Computed values

compound & symmetry & functional & result \\
\hline
V(CO$_{3}$)$_{2}$ & P2$_{1}$/c, monoclinic & r2SCAN+U & average on-site harmonic force constant for vanadium 398 N/m; average on-site harmonic force constant for carbon 846 N/m; average on-site harmonic force constant for oxygen 409 N/m \\
orthorhombic In$_{2}$W$_{3}$O$_{12}$ & - & r²SCAN & average on-site harmonic force constant for indium 271 N/m; average on-site harmonic force constant for tungsten 1104 N/m; average on-site harmonic force constant for oxygen 294 N/m \\
La$_{2}$P$_{4}$O$_{13}$ & C2/c, monoclinic & r²SCAN & average on-site harmonic force constant for lanthanum 206 N/m; average on-site harmonic force constant for phosphorus 1024 N/m; average on-site harmonic force constant for oxygen 366 N/m \\
HoVO$_{4}$ & I4$_{1}$/a, tetragonal & r²SCAN & average on-site harmonic force constant for holmium 200 N/m; average on-site harmonic force constant for vanadium 722 N/m; average on-site harmonic force constant for oxygen 238 N/m \\
alpha-BeH$_{2}$ & Ibam, orthorhombic & r²SCAN & average on-site harmonic force constant for beryllium 217 N/m; average on-site harmonic force constant for hydrogen 112 N/m \\
monoclinic GeAs & C2/m & r2SCAN+rVV10 & average on-site harmonic force constant for germanium 189 N/m; average on-site harmonic force constant for arsenic 148 N/m \\
CuInF$_{6}$ & R-3, rhombohedral & r²SCAN & average on-site harmonic force constant for copper 399 N/m; average on-site harmonic force constant for indium 311 N/m; average on-site harmonic force constant for fluorine 134 N/m \\
MgGaAlTe2Se2 & C2 & r2SCAN+rVV10 & average on-site harmonic force constant for magnesium 83 N/m; average on-site harmonic force constant for gallium 141 N/m; average on-site harmonic force constant for aluminum 157 N/m; average on-site harmonic force constant for tellurium 116 N/m; average on-site harmonic force constant for selenium 120 N/m \\
Sr$_{2}$Pt(OH)$_{8}$ & P2$_{1}$/c, monoclinic & r²SCAN & average on-site harmonic force constant for strontium 116 N/m; average on-site harmonic force constant for platinum 757 N/m; average on-site harmonic force constant for oxygen 372 N/m; average on-site harmonic force constant for hydrogen 260 N/m \\
SnBrCl & Pnma, orthorhombic & r2SCAN+rVV10 & average on-site harmonic force constant for tin 61 N/m; average on-site harmonic force constant for bromine 44 N/m; average on-site harmonic force constant for chlorine 54 N/m \\
Cu$_{3}$Si & Pmmn, orthorhombic & r²SCAN & average on-site harmonic force constant for copper 107 N/m; average on-site harmonic force constant for silicon 117 N/m \\
La$_{2}$MgPdO$_{6}$ & R-3, rhombohedral & r²SCAN & average on-site harmonic force constant for lanthanum 170 N/m; average on-site harmonic force constant for magnesium 191 N/m; average on-site harmonic force constant for palladium 643 N/m; average on-site harmonic force constant for oxygen 181 N/m \\
La$_{3}$ScO$_{6}$ & R-3, rhombohedral & r²SCAN & average on-site harmonic force constant for lanthanum 211 N/m; average on-site harmonic force constant for scandium 211 N/m; average on-site harmonic force constant for oxygen 127 N/m \\
Sr$_{4}$Ta$_{2}$O$_{9}$ & P-3c1, trigonal & r²SCAN & average on-site harmonic force constant for strontium 135 N/m; average on-site harmonic force constant for tantalum 540 N/m; average on-site harmonic force constant for oxygen 191 N/m \\
RbI3 & Pnma & r2SCAN+rVV10 & average on-site harmonic force constant for rubidium 20 N/m; average on-site harmonic force constant for iodine 47 N/m \\
LaRhIn & P-62m, hexagonal & r²SCAN & average on-site harmonic force constant for lanthanum 78 N/m; average on-site harmonic force constant for rhodium 51 N/m; average on-site harmonic force constant for indium 90 N/m \\